Calculated properties

Calculations on a (010)-oriented orthorhombic YRuSi surface (Pnma, orthorhombic) (6.4 Å film) with BEEF-vdW yield a WF of 3.89 eV.

Calculations on monoclinic ordered In0.6Al0.4P (C2/m, monoclinic) with PET-MAD-S 1.6 (machine-learned potential) yield a formation energy of -0.20 eV per atom.

Calculations on a tungsten-on-tantalum substitution (W(Ta)) in tetragonal ScGe2TaO8 (I-4, tetragonal) (1 in 4) with GGA-PBEsol (remark: doubtful) yield a calculated maximum bandgap in the neighbourhood of the Fermi energy of 2.334 eV.

Calculations on the neutral nitrogen interstitial (N(i)) in tetragonal SrMg6Al2 (P4/mmm, tetragonal) (72-atom cell, from the pure elements) with GGA-PBEsol yield a formation energy of -1.06 eV.

With GGA-PBEsol, we obtain for orthorhombic ordered ZrIn0.5Al0.5 (Pmmm, orthorhombic) a formation energy of -0.41 eV per atom.

With WC, we obtain for NaLi3B4C4 (P-6m2) a calculated energy gap of 0.00 eV.

Calculations on a (100)-oriented orthorhombic VRh2Pt surface (Ama2, orthorhombic) (4.3 Å film) with HSE yield a near-Fermi-level density of states (DOS, window half-width ≈ 0.2 eV) of 0.865 states/eV per atom.

With r²SCAN, we obtain for a neutral magnesium-on-copper antisite defect (Mg(Cu)) in hexagonal Ba4Mg2RhCu (P-6m2, hexagonal) (32-atom cell) a near-Fermi-level density of states (DOS, window half-width ≈ 0.4 eV) of 0.937 states/eV per atom.

Calculations on a (11-20)-oriented trigonal Sc2O surface (P-3m1, trigonal) (8.0 Å film) with vdW-DF3-opt1 yield a WF of 3.31 eV.

Calculations on a (100)-oriented tetragonal Ti2IrGe2 surface (P4/mnc, tetragonal) (9.6 Å film) with HSE yield a WF of 3.97 eV.

Calculations on an indium-on-gallium substitution (In(Ga)) (site 1 of 3) in orthorhombic Sr2Au3Ga4Sb (C222, orthorhombic) (1 in 12) with MACE-MPA-0 (machine-learned potential) yield an energy of substitution of 0.17 eV.

With HSE12s, we obtain for a (001)-oriented monoclinic ordered Sn0.5Ge0.25Si0.25 surface (P21/m, monoclinic) (7.0 Å film, hydrogen-capped) a calculated minimum vertical band gap of 1.327 eV.